First-principles data

r²SCANh gives Bi3 O7 Sb1 [#2] a magnetic moment per atom of 0.0 μB/atom.